[LDA] perovskite-phase SrTiO₃ with Ba occupying 1 of the Sr sites in 4 formula units, (001) film at +2% biaxial strain, space group Pm, pseudocubic axes a ≤ b, single domain at 0 K and fixed strain (remark: the same calculation in r2SCAN+rVV10 missed its lab check; functionals give different space groups; for one orientation of the dopants; the cell is polar, so this may be a frozen ferroelectric's response; omits the quantum motion that keeps real SrTiO3 non-polar): mean zero-frequency dielectric permittivity ε(0) = 73.2, static relative permittivity along the film normal = 89.3, static k-value in the a direction = 63.0, static dielectric constant along b = 67.4, static permittivity parallel to the c axis = 89.3
[ωB97M-V//ωB97X-D3(BJ)] gas-phase dissociative ionization e⁻ + PH2(NMe2) → PH2 + NMe2⁺ + 2 e⁻ (remark: not checked against measurements; a ground state's spin is unsure; the ion is taken intact, though it has a lower isomer): thermodynamic threshold energy at 0 K = 11.65 eV
[PBEsol ΔSCF on r2SCAN+rVV10 geometries] amorphous SiO₂ with 4.1 F atoms/nm², C atom (in C4H8O; bonded to H, O and C, and to O of the surface) of reacted butanal (inserted into a surface Si-O bond), surface concentration Γ = 0.69 nm⁻² (remark: not checked against measurements; one small patch, and a learned potential made the glass; the surface is metastable, as it has a lower form; other products may be lower): core-level C 1s binding-energy shift (relative to C bonded to H, O and C in gaseous butanal) = 0.51 eV
[RPBE on r2SCAN geometries] Al₃Sc [#221], Pd diffusion via vacancies, substitutional on the Al site, paired with V_Al (remark: the same calculation in r2SCAN missed its lab check): E_a for diffusion at constant c_v = 1.25 eV
[B3LYP-D4/C-PCM] TS2 for Si–Ge bond cleavage in Si(GeH₃)₃-GeH₃ (SiGe cluster model) by aqueous HF₂⁻, 3 further explicit waters, etchant at 1 mol/L, associative path; at this point: Si-Ge breaks: Si(central)–Ge(leaving) bond length = 3.660 angstrom, abs(ν_imag) = 58 cm^-1
[B2GP-PLYP-D3(BJ)//ωB97X-D3(BJ)] I-loss channel forming AsH⁻ in DEA to gaseous AsHI (remark: not checked against measurements): thermodynamic threshold energy at 0 K = 1.07 eV
[RPBE//r2SCAN+rVV10] InP(001) 2×2 surface under H coverage, neutral Be atom on In's site, one hydrogen atom per dimer, 1.39 nm² surface cell (remark: r2SCAN+rVV10 missed its lab check; a carrier lies partly on the slab's underside; may include the trapping of the dopant's carrier): segregation energy from the tenth atomic layer to the second atomic layer (negative if favourable) = 0.15 eV, segregation energy from the tenth atomic layer to the fourth atomic layer (negative if favourable) = -0.44 eV, segregation energy from the tenth atomic layer to the sixth atomic layer (negative if favourable) = -0.09 eV, segregation energy from the tenth atomic layer to the eighth atomic layer (negative if favourable) = -0.10 eV
[r²SCAN] beta-Si3N4 [P63/m], C on Si's site next to interstitial H, net spin 1 μB at charge -2 and 0 μB at charge -3, in a metastable form at charge -3 (remark: it has rearranged away from the named sites; one charge is never the lowest (negative U); this method missed its lab check): (3−/2−) triple acceptor level above the valence band = 3.73 eV, (3−/2−) triple acceptor level below the conduction band = 1.25 eV
[HSE06] (O₂)_i in a-InGaZnO₄ (3 K/ps quench), at a site next to a void, relaxing in charge state 0 to triplet O₂ with one O–In bond of 2.58 Å and the other O not bonded to any metal (remark: a learned potential made the glass; not checked against measurements, and a related check on crystals missed; one site in one model): effective correlation energy U_eff = 0.30 eV
[r²SCAN] Cu [#225], Cu-site As at the energy barrier top for 1/2[1-10] shear on (110): net atomic charge of As from Bader analysis, site nearest the fault plane = -0.35 e, shortest interatomic distance from As at the site adjacent to the fault plane (closest site) = 2.357 angstrom, Q_Bader(As), far from the fault = -0.37 e, nearest-neighbor distance of As far from the fault = 2.565 angstrom, defect relaxation volume away from the fault, in the bulk-like region = 4.9 Å3
[scalar-relativistic r2SCAN] an isolated pair of neutral K and Rb atoms, lowest electronic state found, spin-unrestricted (remark: spin-contaminated, so the true ground state's may differ): net number of unpaired electrons at 1.2 Å = 2
[HSE06 on r2SCAN+rVV10 geometries] ZrO₂ with the tetragonal P42/nmc structure, film constrained in plane to the (111) net of the polar phase, biaxially strained by -2%, in its own energetically favored orientation (remark: not checked against measurements): highest occupied state relative to that of the polar Pca2_1 film (anion alignment) = -0.13 eV, conduction band edge relative to that of the polar Pca21 film, with levels aligned at the anions = 0.00 eV
[r2SCAN on PBEsol geometries] Al₃Ti [#139], Ti lattice sites left vacant at random, tetragonal D022, Ti-site defect fraction 25%, equivalent to 6.2 in every 100 lattice sites: Fermi-level DOS per atom = 0.42 states/(eV atom)
[binary-encounter-Bethe (BEB) theory on Hartree-Fock orbitals with an ωB97M-V threshold] gaseous GeH3(OSiMe3), name: (trimethylsiloxy)germane (remark: not checked against measurements): electron-impact ionisation rate coefficient for Maxwellian electrons at kT = 2 eV = 2.6e-16 m³/s, electron-impact ionisation rate coefficient for Maxwellian electrons at kT = 3 eV = 2.6e-15 m³/s, electron-impact ionisation rate coefficient for Maxwellian electrons at kT = 5 eV = 1.9e-14 m³/s, electron-impact ionisation rate coefficient for Maxwellian electrons at kT = 10 eV = 1.1e-13 m³/s
[HSE06 at r2SCAN's lattice] monoclinic HfO2 [P21/c], Sn on Hf's site next to interstitial N, charge -1, at a 3-fold site of O, C1 symmetry: N–O bond length at the defect = 1.430 angstrom
[RPBE + Boltzmann transport] ZrIr [#63] (remark: the same calculation in r2SCAN missed its lab check): a-axis phonon-limited resistivity at 295 K = 8.06 micro-ohm cm, electrical resistivity due to phonon scattering at 295 K, current along b = 43.4 micro-ohm cm, electron-phonon resistivity at 295 K along [001] = 15.8 micro-ohm cm, orientationally averaged phonon-limited resistivity at 295 K = 14.3 micro-ohm cm